First-principles data

We ran HSE06 on r²SCAN geometries on an O atom (bonded to 3 In and 1 Zn; 3.53 Å from the defect) at interstitial H (charge +1; as a hydroxyl; nearest metals In at 2.5 Å, Zn at 2.5 Å, Zn at 2.7 Å, Zn at 2.7 Å and In at 2.7 Å) in non-crystalline InGaZnO₄ formed by cooling at 270 kelvin per picosecond (remark: such values missed their lab check; a learned potential made the glass) and found that its ¹⁷O NMR quadrupolar coupling parameter C_Q is 1.84 MHz. When an O atom (bonded to 2 Ga and 1 Zn; to 1 In, 2 Ga and 1 Zn without the defect; 2.63 Å from the defect) at an O vacancy holding one H (charge -1; as H on metal; the missing O was bonded to 2 In, 1 Ga and 1 Zn; nearest metals Ga at 1.8 Å, In at 1.9 Å, Zn at 2.6 Å, In at 3.0 Å and Ga at 3.6 Å) in non-crystalline In–Ga–Zn oxide with [In]:[Ga]:[Zn] = 1:3:2 is calculated with LAK on r²SCAN geometries (remark: such values missed their lab check; a learned potential made the glass; it may ionize in a larger cell; metals trap two of the electrons, and in HSE06 such forms are almost never as stable as charge +1), the ¹⁷O NMR quadrupolar coupling parameter C_Q is 2.36 MHz. We ran r2SCAN meta-GGA on an O atom (bonded to 1 Ga and 2 Zn; 3.67 Å from the defect) at interstitial H (charge +1; as a hydroxyl; nearest metals Ga at 2.5 Å, In at 2.7 Å, Ga at 2.8 Å, In at 3.1 Å and Ga at 3.2 Å) in non-crystalline In–Ga–Zn oxide with [In]:[Ga]:[Zn] = 1:4:1 (remark: such values missed their lab check; a learned potential made the glass) and found that its ¹⁷O NMR quadrupolar coupling parameter C_Q is 5.38 MHz and its ηQ is 0.63. When an O atom (bonded to 3 In and 1 Zn; 2.59 Å from the defect) at an O vacancy holding two H (charge 0; as two H on metals; the missing O was bonded to 2 In and 2 Zn; nearest metals Zn at 1.9 Å, In at 2.2 Å, Zn at 2.5 Å, In at 2.5 Å and Zn at 3.0 Å) in non-crystalline In–Ga–Zn oxide with [In]:[Ga]:[Zn] = 3:1:1 is calculated with r2SCAN meta-GGA (remark: such values missed their lab check; a learned potential made the glass), the ¹⁷O NMR quadrupolar coupling parameter C_Q is -2.28 MHz and the ηQ is 0.63.